| Formula | System | Functional | Remark | gas-phase electronic term ΔE‡_gas of the Gibbs energy of activation at 25 °C [kJ/mol] | Continuum solvation component of the Gibbs free energy barrier at 25 °C [kJ/mol] | ΔZPE term of the free-energy barrier ΔG‡ at 25 °C [kJ/mol] | Thermal correction to ΔH‡ at 25 °C (ZPE not included) [kJ/mol] | −TΔS contribution to ΔG‡ at 25 °C [kJ/mol] |
|---|---|---|---|---|---|---|---|---|
| cleavage of the Si–O bond in Si(CH3)(OH)2-OSi(OH)3, a molecular model of low-k organosilicate glass, by aqueous HF + H3O⁺ | 3 more waters included explicitly, 1 mol dm⁻³ etchant with its components already associated, proceeds associatively | ωB97M-V/SMD//B3LYP-D4 | this method missed its lab check | -114.7 | 93.8 | 14.8 | -2.5 | 62.5 |
| cleavage of the Si–C bond in Si(CH2SiH3)2(OH)-CH2SiH3 (model cluster for SiC or SiCO) by aqueous OH⁻ | 1 M etchant, 3 more waters treated explicitly, associative channel | ωB97M-V/SMD//B3LYP-D4 | this method missed its lab check | 89.2 | 29.5 | -1.9 | -1.7 | 3.3 |
| NH3-assisted hydrolysis of the Si–Si bond in the silicon cluster model Si(SiH3)(OH)2-SiH3 in aqueous solution | 1 M etchant, 3 more waters treated explicitly, associative channel | ωB97M-V/SMD//B3LYP-D4 | this method missed its lab check | -30.9 | 20.0 | 4.2 | -3.3 | 61.8 |
| aqueous-phase scission of the Si-O linkage by OH⁻ in the Si(CH3)(OH)2-OSiH3 cluster representing an organosilicate low-κ dielectric | 1 M etchant, 3 more waters treated explicitly, associative channel | ωB97M-V/SMD//B3LYP-D4 | this method missed its lab check | 28.6 | 23.4 | 2.4 | -5.6 | 13.7 |
| the aqueous cleavage of the Sn-O bond of Sn(OH)3-OSn(OH)3 (a cluster model of SnO2) by F⁻ | 6 further explicit waters, etchant at 1 mol/L, a path on which the metal first binds the new group | ωB97M-V/SMD//B3LYP-D4 | this method missed its lab check; rough, as its top isn't a saddle; a lower path may exist; the metal has fewer neighbors than in many solids, so may react far more easily than its film; the metal may hold too few waters; ωB97M-V's barriers on metals are below measured ones; forms with a further bridge, which can be much lower, were left out | 112.4 | -20.9 | -4.3 | 0.7 | -3.3 |
| aqueous cleavage of the Hf-O bond of Hf(OH)3-OY(OH)2(H2O) (a cluster model of doped or mixed HfO2) by F⁻ | extra explicit waters: 3, etchant: 1 M, path: new group binds to the metal first | ωB97M-V/SMD//B3LYP-D4 | this method missed its lab check; the metal has fewer neighbors than in many solids, so may react far more easily than its film; the metal may hold too few waters; ωB97M-V's barriers on metals are below measured ones; forms with a further bridge, which can be much lower, were left out | 24.5 | 34.1 | -0.7 | -1.5 | 2.0 |
| aqueous cleavage of the Sb-O bond of Sb(OH)2-OSb(OH)2 (a cluster model of the native oxide of a III-V compound of Sb) by acid hydrolysis with H3O⁺ | 1 M etchant, 3 more waters treated explicitly, associative channel | ωB97M-V/SMD//B3LYP-D4 | this method missed its lab check; probably too high, as the hydronium must stay beside the bond | -85.8 | 47.3 | 3.4 | -5.1 | 66.5 |
| Ge–H cleavage of GeH2(GeH3)-H by OH⁻ (germanium cluster model, aqueous) | adduct-free direct pathway, 1 M etchant, 3 added explicit waters | ωB97M-V/SMD//B3LYP-D4 | this method missed its lab check; rough, as its top isn't a saddle; ωB97M-V's barriers for Ge and SiGe are far above those from measured etch rates | 81.8 | -10.8 | 1.9 | -0.4 | 51.8 |
| Ge-Si bond oxidation in an aqueous medium with HO2⁻ as the oxidant (SiGe represented by a GeH(SiH3)(OH)-SiH3 cluster) | 3 more waters included explicitly, 1 mol dm⁻³ etchant, oxidation proceeds stepwise | ωB97M-V/SMD//B3LYP-D4 | this method missed its lab check; ωB97M-V's barriers for Ge and SiGe are far above those from measured etch rates | -128.3 | 101.3 | 7.1 | -0.7 | 54.6 |
| aqueous cleavage of the Si-Sb bond of SiH2(OH)-SbH2 (a cluster model of antimony-doped silicon) by HF2⁻ | 1 M etchant, 3 more waters treated explicitly, associative channel | ωB97M-V/SMD//B3LYP-D4 | this method missed its lab check; the vibrations don't confirm a saddle | -63.4 | 52.8 | 8.6 | 0.6 | 49.2 |
| aqueous cleavage of the Ge-Si bond of Ge(OSiH3)3-SiH3 (a cluster model of SiGe under its native oxide) by HF | adduct-free direct pathway, 1 M etchant, 3 added explicit waters | ωB97M-V/SMD//B3LYP-D4 | this method missed its lab check; ωB97M-V's barriers for Ge and SiGe are far above those from measured etch rates | 135.0 | 10.7 | -2.9 | -0.4 | 53.8 |
| aqueous cleavage of the Si-H bond of Si(OSiH3)3-H (a cluster model of silicon's native oxide) by two HF | 3 more waters included explicitly, 1 mol dm⁻³ etchant with its components already associated, proceeds associatively | ωB97M-V/SMD//B3LYP-D4 | this method missed its lab check | 59.6 | -33.4 | 4.4 | -1.5 | 62.4 |
| aqueous oxidation of the Si-Si bond of SiH3-SiH3 (a cluster model of silicon) by H2O2 with HCl | 3 more explicit waters, c(etchant) = 1 mol/L, etchant preassembled, oxidation in one step | ωB97M-V/SMD//B3LYP-D4 | this method missed its lab check | 75.2 | 21.6 | -2.3 | 0.7 | 46.1 |
| SiH2(GeH3)-H + HO2⁻ reaction (Si-H oxidation in water, cluster model of SiGe) | 3 more waters included explicitly, 1 mol dm⁻³ etchant, oxidation proceeds stepwise | ωB97M-V/SMD//B3LYP-D4 | this method missed its lab check; probably too high, as this functional overestimates saddles with a long O-O bond | -28.4 | 64.1 | 2.1 | 1.0 | 46.3 |
| the aqueous cleavage of the Si-N bond of SiF3-NHSiH3 (a cluster model of silicon nitride) by acid hydrolysis with H3O⁺ | 3 further explicit waters, etchant at 1 mol/L, associative path | ωB97M-V/SMD//B3LYP-D4 | this method missed its lab check; probably too high, as the hydronium must stay beside the bond; ωB97M-V's Si-N barriers are far below those from measured etch rates | 13.3 | -25.3 | 5.1 | -6.3 | 66.1 |
| aqueous Si-Cl bond breaking on post-halogen-etch Si (Si(SiH3)3-Cl cluster) with NH3 as the attacking species | 1 M etchant, 3 more waters treated explicitly, associative channel | ωB97M-V/SMD//B3LYP-D4 | this method missed its lab check; rough, as its top isn't a saddle | 165.7 | -185.4 | 12.2 | -1.4 | 55.6 |